Simulation summary

1. a-Si$_{3}$N$_{4}$ slab terminated by NH$_{2}$ (4.3 nm⁻²) and NH (4.3 nm⁻²), tetrakis(ethylmethylamido)hafnium adsorbed on a full inhibitor layer of acetylacetone (enol) (bound by Hacac + NH2* → C5H7O2* + NH3; 3.4 per nm²), 1.16 nm² cell, gas at 10 Pa: transition-state theory on rev-vdW-DF2//r²SCAN+rVV10 (remark: not checked against measurements; one patch of a glass that a learned potential made; the slab has a lower form; with estimated vibrations) base-10 logarithm of the equilibrium fractional coverage of the intact adsorbate at 250 °C, without reactions -11.3
2. clean Ru(0001), tetrakis(dimethylamido)hafnium adsorbed on a full inhibitor layer of hexanethiol (bound by HexSH → C6H13S* + ½ H2; 5.7 per nm²), less one molecule per cell,, 1.57 nm² cell, gas at 10 Pa: transition-state theory on rev-vdW-DF2//r²SCAN+rVV10 (remark: not checked against measurements; with estimated vibrations) base-10 logarithm of the equilibrium fractional coverage of the intact adsorbate at 250 °C, without reactions -9.8
3. clean Cu(111), bis(ethylcyclopentadienyl)ruthenium adsorbed on a full inhibitor layer of pivalic acid (bound by tBuCOOH → C5H9O2* + ½ H2; 3.4 per nm²), less one molecule per cell,, 1.48 nm² cell, gas at 10 Pa: transition-state theory on optB88-vdW//r²SCAN+rVV10 (remark: not checked against measurements; the inhibitors move aside, over an unknown barrier; with estimated vibrations) base-10 logarithm of the equilibrium fractional coverage of the intact adsorbate at 250 °C, without reactions -7.5
4. bare NiAl(110) surface, HfCl4 adsorbed, 0.92 nm² cell, gas at 10 Pa: transition-state theory on rev-vdW-DF2//r²SCAN+rVV10 (remark: not checked against measurements) base-10 logarithm of the equilibrium fractional coverage of the intact adsorbate at 250 °C, without reactions -0.6
5. bare TiN(100) surface, tricarbonyl(trimethylenemethane)ruthenium adsorbed on a full inhibitor layer of acetylacetone (enol) (bound by Hacac → C5H7O2* + ½ H2; 3.4 per nm²), 1.78 nm² cell, gas at 10 Pa: transition-state theory on rev-vdW-DF2//r²SCAN+rVV10 (remark: not checked against measurements; its electronic state is in doubt; with estimated vibrations) base-10 logarithm of the equilibrium fractional coverage of the intact adsorbate at 250 °C, without reactions -10.8
6. amorphous SiO$_{2}$ surface with an OH density of 4.1 nm⁻², tris(acetylacetonato)ruthenium adsorbed on a full inhibitor layer of bis(dimethylamino)dimethylsilane (bound by SiMe2(NMe2)2 + H* → SiC4H12N* + C2H7N; 2.1 per nm²), 1.45 nm² cell, gas at 10 Pa: transition-state theory on rev-vdW-DF2//r²SCAN+rVV10 (remark: not checked against measurements; crowded by its periodic images; one patch of a glass that a learned potential made; the slab has a lower form; with estimated vibrations) base-10 logarithm of the equilibrium fractional coverage of the intact adsorbate at 250 °C, without reactions -8.4
7. clean Pt(111), tetrakis(dimethylamido)hafnium adsorbed on a full inhibitor layer of aniline (bound by aniline → aniline*; 1.8 per nm²), less one molecule per cell,, 1.67 nm² cell, gas at 10 Pa: transition-state theory on rev-vdW-DF2//r²SCAN+rVV10 (remark: not checked against measurements; with estimated vibrations) base-10 logarithm of the equilibrium fractional coverage of the intact adsorbate at 250 °C, without reactions -0.3
8. amorphous HfO$_{2}$ surface with an OH density of 6.7 nm⁻², tetrakis(dimethylamido)hafnium adsorbed on a full inhibitor layer of trimethoxy(propyl)silane (bound by Si(nPr)(OMe)3 + H* → SiC5H13O2* + CH4O; 2.5 per nm²), less one molecule per cell,, 1.19 nm² cell, gas at 10 Pa: transition-state theory on HSE06-D3(BJ)//r²SCAN+rVV10 (remark: not checked against measurements; one patch of a glass that a learned potential made; with estimated vibrations) base-10 logarithm of the equilibrium fractional coverage of the intact adsorbate at 250 °C, without reactions -6.3
9. a-MoO$_{3}$ with 4.1 OH/nm² (Mo native oxide model), tricarbonyl(trimethylenemethane)ruthenium adsorbed on a full inhibitor layer of acetic acid (bound by AcOH + OH* → C2H3O2* + H2O; 4.1 per nm²), 1.46 nm² cell, gas at 10 Pa: transition-state theory on rev-vdW-DF2//r²SCAN+rVV10 (remark: not checked against measurements; a structure isn't fully relaxed; one patch of a glass that a learned potential made; the reference layer relaxed to a lower form; with estimated vibrations) base-10 logarithm of the equilibrium fractional coverage of the intact adsorbate at 250 °C, without reactions -10.0
10. amorphous Al2O3 with 7.2 OH per nm², isopropoxodimethylaluminium adsorbed on a full inhibitor layer of acetic acid (bound by AcOH + OH* → C2H3O2* + H2O; 5.4 per nm²), less one molecule per cell,, 1.11 nm² cell, gas at 10 Pa: transition-state theory on optB88-vdW//r²SCAN+rVV10 (remark: not checked against measurements; one patch of a glass that a learned potential made; the reference layer relaxed to a lower form; the slab has a lower form; with estimated vibrations) base-10 logarithm of the equilibrium fractional coverage of the intact adsorbate at 250 °C, without reactions -1.3
11. bare Mo(110), MoCl5 adsorbed on a full inhibitor layer of N,N-dimethylaniline (bound by PhNMe2 → C8H10N* + ½ H2; 2.0 per nm²), less one molecule per cell,, 1.54 nm² cell, gas at 10 Pa: transition-state theory on r²SCAN+rVV10 (remark: not checked against measurements; with estimated vibrations) base-10 logarithm of the equilibrium fractional coverage of the intact adsorbate at 400 °C, without reactions 0.0
12. m-ZrO$_{2}$(-111) hydroxylated with 4.5 bridging OH nm⁻², tetrakis(dimethylamido)hafnium adsorbed on a full inhibitor layer of butylphosphonic acid (bound by BuPO3H2 + OH* → PC4H10O3* + H2O; 4.5 per nm²), less one molecule per cell,, 1.33 nm² cell, gas at 10 Pa: transition-state theory on rev-vdW-DF2//r²SCAN+rVV10 (remark: not checked against measurements; the reference layer relaxed to a lower form; with estimated vibrations) base-10 logarithm of the equilibrium fractional coverage of the intact adsorbate at 250 °C, without reactions -8.5
13. clean W(110), tetrakis(dimethylamido)hafnium adsorbed on a full inhibitor layer of N,N-dimethylaniline (bound by PhNMe2 → C8H10N* + ½ H2; 2.0 per nm²), 1.48 nm² cell, gas at 10 Pa: transition-state theory on r²SCAN+rVV10 (remark: not checked against measurements; with estimated vibrations) base-10 logarithm of the equilibrium fractional coverage of the intact adsorbate at 250 °C, without reactions -7.3
14. Si(100)-(2×1), with one H on each dimer atom, carrying the product of Si-H* + MoCl5 → Si-MoCl4* + HCl, H2 adsorbed, 1.18 nm² cell, gas at 10 Pa: transition-state theory on r²SCAN+rVV10 (remark: not checked against measurements) base-10 logarithm of the equilibrium fractional coverage of the intact adsorbate at 250 °C, without reactions -7.1
15. Cu$_{2}$O(100) with a bridging OH density of 5.6 nm⁻², as a model of the native oxide on Cu, MoOF4 adsorbed, 1.43 nm² cell, gas at 10 Pa: transition-state theory on optB88-vdW//r²SCAN+rVV10 (remark: not checked against measurements; an electron probably moves on adsorption) base-10 logarithm of the equilibrium fractional coverage of the intact adsorbate at 250 °C, without reactions -0.1
16. amorphous WO3 with 4.1 OH per nm² (a model of tungsten's native oxide), tricarbonyl(trimethylenemethane)ruthenium adsorbed on a full inhibitor layer of trimethoxy(propyl)silane (bound by Si(nPr)(OMe)3 + H* → SiC5H13O2* + CH4O; 2.0 per nm²), less one molecule per cell,, 1.46 nm² cell, gas at 10 Pa: transition-state theory on r²SCAN+rVV10 (remark: not checked against measurements; one patch of a glass that a learned potential made; with estimated vibrations) base-10 logarithm of the equilibrium fractional coverage of the intact adsorbate at 250 °C, without reactions -6.6